Computed values

Task: estimate the hybrid DFT (HSE06) result for the Si 2p3/2 photoelectron line of monoclinic Ag₂ZnSiO₄ in Pc.
Answer: binding energy from the valence band top 98.80 eV

Q: What does DFT (r2SCAN) give for ZnP2 in Pna21?
A: The highest polar longitudinal frequency is 474 cm-1.

Q: What does DFT (r2SCAN) give for monoclinic Na₄Cd₂Si₃O₁₀ in C2/c?
A: The vibrational free energy (50 K) is 74 meV/atom, the vibrational free energy (100 K) is 72 meV/atom, the vibrational free energy (200 K) is 62 meV/atom, the vibrational free energy (298 K) is 45 meV/atom, the vibrational free energy (600 K) is -43 meV/atom and the vibrational free energy (1000 K) is -212 meV/atom.

Q: What does HSE06 + SOC give for orthorhombic ruthenium diboride?
A: The undoped conductivity over relaxation time (c, 300 K) is 240 ×10¹⁸ per Ω m s, the undoped conductivity over relaxation time (c, 600 K) is 240 ×10¹⁸ per Ω m s and the undoped conductivity over relaxation time (c, 900 K) is 240 ×10¹⁸ per Ω m s.

Task: estimate the r2SCAN+rVV10 result for trigonal WMoSe₃S in P3m1 (for T = 300 K).
Answer: lattice thermal conductivity 46 W/(m K), isotopically pure lattice thermal conductivity 52 W/(m K), lattice thermal conductivity in 100 nm grains 17 W/(m K), lattice thermal diffusivity 25 mm²/s, isochoric heat capacity 1.87 MJ/(m³ K) and heat capacity weighted anharmonic linewidth percent of frequency 0.24

Q: What does r2SCAN+rVV10 give for monoclinic La₂Cl₅ in P2₁/m?
A: The highest phonon frequency is 261 cm-1, the highest longitudinal phonon frequency at gamma is 248 cm-1, the mean phonon frequency is 152 cm-1, the Debye temperature of the mean phonon frequency is 292 K, the widest phonon gap is 9 cm-1 and the zero point energy is 28.3 meV/atom.

Task: estimate the r2SCAN + SOC result for electrons in ZnGaAlTeSe3 in P1.
Answer: highest power factor over relaxation time (with a coefficient of at least 100 microvolt per K, 300 K) 6.6 ×10¹⁰ W/(m K² s) and highest power factor over relaxation time (with a coefficient of at least 100 microvolt per K, 600 K) 23 ×10¹⁰ W/(m K² s)

Task: estimate the r2SCAN + SOC result for free holes in trigonal SrMgCr₂O₈ in P3̄m1.
Answer: Seebeck coefficient at 600 K (doping 1e+18 per cm³) 711 μV/K, Seebeck coefficient at 600 K (doping 1e+19 per cm³) 513 μV/K, Seebeck coefficient at 600 K (doping 1e+20 per cm³) 315 μV/K and Seebeck coefficient at 600 K (doping 1e+21 per cm³) 133 μV/K